N DB with two Si back bonds and one Ga back bond near the Si3N4/Al0.25Ga0.75N interfaces on the polar faces, 1.1 Å into the amorphous Si3N4 from interface 1, the metal face, (0001), of Al0.25Ga0.75N against Si3N4, total charge 0, reaction: N-H + H′2 → N-H′ + HH′ by r2SCAN (remark: one path at one site in one model; an end point may not be fully relaxed; more than one step, with one saddle converged; not checked against measurements) -> ΔE_TS relative to a lone neutral passivated DB and H2 gas 3.57 eV
an O dangling bond (backed by one Si) near the interface of SiO2 on Si(001), 3.8 Å into the amorphous SiO2 from interface 1, total charge 0, reaction: O-H + H′2 → O-H′ + HH′ by r2SCAN (remark: one path at one site in one model; the same calculation in HSE06 missed its lab check) -> ΔE_TS relative to a lone neutral passivated DB and H2 gas 2.81 eV, E_FS relative to isolated neutral passivated site + H2(g) 0.00 eV
threefold-coordinated Si atom with one dangling bond and three Si neighbours, near the interface between Al2O3 and Si(001), 0.9 Å into the Si from interface 1, the upper (001) face of Si against Al2O3, total charge 0, reaction: Si-H + H′2 → Si-H′ + HH′ by r2SCAN+rVV10 (remark: one path at one site in one model; more than one step, with one saddle converged; the same calculation in HSE06 missed its lab check) -> ΔE_TS relative to a lone neutral passivated DB and H2 gas 1.81 eV
O dangling bond (backed by one Hf) near the interface of amorphous HfO2 on monolayer WS2, 1.4 Å into the amorphous HfO2 from interface 1, total charge 0, reaction: O-H + H′2 → O-H′ + HH′ by RPBE (remark: one path at one site in one model; more than one step, with one saddle converged; not checked against measurements) -> ΔE_TS relative to a lone neutral passivated DB and H2 gas 2.03 eV